DFT results

| crystal | space group | method | largest atomic moment [μB] | magnetisation [T] | lead of parallel spins over the best other order [meV per magnetic atom] |
|---|---|---|---|---|---|
| AgFeBr₄ | P4̄2c | r²SCAN+U+rVV10 | 3.88 | 0.31 | 2.5 |